| Compound | Theory | Remark | Result |
|---|---|---|---|
| the gas-phase reaction GaH2Cl → GaHCl + H | CCSD(T)//PBE0-D3(BJ) | not checked against measurements | bond dissociation enthalpy, ΔH_298 333.5 kJ mol⁻¹ |
| gas-phase reaction GeF4(NH2Me) → GeF4 + MeNH2 | r²SCAN-D4//PBE0-D3(BJ) | not checked against measurements | bond dissociation enthalpy, ΔH_298 93.1 kJ mol⁻¹ |
| gas-phase reaction CoF → Co + F | PBE0-D3(BJ) | - | bond dissociation enthalpy, ΔH_298 415.3 kJ mol⁻¹; reaction entropy at 298 K and 1 bar 106 J/(mol K) |
| gas-phase reaction HfI(NMe2)3 → HfI(NMe2)2 + NMe2 | r²SCAN-D4//PBE0-D3(BJ) | not checked against measurements | bond dissociation enthalpy, ΔH_298 383.2 kJ mol⁻¹ |
| gas-phase reaction Zr(OMe)4(PMe3) → Zr(OMe)4 + PMe3 | ωB97M-V//PBE0-D3(BJ) | not checked against measurements | bond dissociation enthalpy, ΔH_298 42.2 kJ mol⁻¹; ΔG_r at 298 K and 1 bar 1 kJ mol⁻¹; ΔG_r at 500 K and 1 bar -30 kJ mol⁻¹; ΔG_r at 700 K and 1 bar -61 kJ mol⁻¹ |
| gas-phase reaction WBr4 → WBr3 + Br | r²SCAN-D4//PBE0-D3(BJ) | - | bond dissociation enthalpy, ΔH_298 330.3 kJ mol⁻¹ |
| gas-phase reaction W(vinyl)F5 → WF5 + vinyl | ωB97M(2)//PBE0-D3(BJ) | not checked against measurements | bond dissociation enthalpy, ΔH_298 240.1 kJ mol⁻¹ |
| the gas-phase reaction P(OMe)3 → P(OMe)2 + OMe | r²SCAN-D4//PBE0-D3(BJ) | not checked against measurements | bond dissociation enthalpy, ΔH_298 356.3 kJ mol⁻¹ |